Simulation summary

compound, space group, case, functional, result
Fe3CoMnNi intermetallic, P4mm, +2.4% shear deformation between [001] and [110], PET-OMat-S (machine-learned potential), energy relative to the unstrained cell 5.742 meV/atom; shear stress 3.639 GPa
Na2MoO4, Fd-3m, +1.5% biaxial strain in the (111) plane, PET-MAD-S 1.6 (machine-learned potential), "energy relative to the unstrained cell 1.742 meV/atom; mean in-plane stress, positive in tension 1.392 GPa"